Computed values

| Compound | Case | Theory | Remark | Sc(film)–Nb(electrode) contacts per unit interface area [per nm²] | Minimum distance between Sc in the film and Nb in the electrode [Å] | ⟨d⟩ of Sc(film)–Nb(electrode) contacts [Å] | Sc(film)–Sr(electrode) contacts per unit interface area [per nm²] | Minimum distance between Sc in the film and Sr in the electrode [Å] | ⟨d⟩ of Sc(film)–Sr(electrode) contacts [Å] |
|---|---|---|---|---|---|---|---|---|---|
| short-circuited metal-insulator-metal stack of hexagonal wurtzite Al0.67Sc0.33N(0001) with NbO2-terminated SrNbO3(001) on both sides | 8 cation planes thick, ordered alloy with zigzag chains of the rarer cation, cubic perovskite SrNbO3 strained to fit the film, abrupt single-domain model, polarity named as it started, at the interface that the polarization points toward | r²SCAN+rVV10 | not checked against measurements; the film didn't stay uniform, so its phase and any polarization are only the starting ones | 8.4 | 2.63 | 3.08 | 1.2 | 3.94 | 3.94 |